DFT results

formula & symmetry & theory & ΔEf [eV atom⁻¹] \\
\hline
Y2CS & P63/mmc & r2SCAN & -1.51 \\
Ti2Ge & Pnma & r2SCAN & -0.63 \\
Sc15In16ZrS48 & P1 & HSE06+D3 & -1.40 \\
half-Heusler YAuSn & - & r2SCAN & -0.96 \\